Simulation summary

According to r2SCAN meta-GGA, a (0001)-oriented Nb4W3 surface in R-3m (13.0-Å-thick slab) has a density of states within about 0.2 eV of the Fermi level of 0.767 states/eV per atom.
According to DFT (PBEsol), a neutral Sn vacancy (next to 2 Si and 2 Sn) in Sn4GeSi3 in P1 (32-atom cell) has a density of states within about 0.4 eV of the Fermi level of 0.212 states/eV per atom.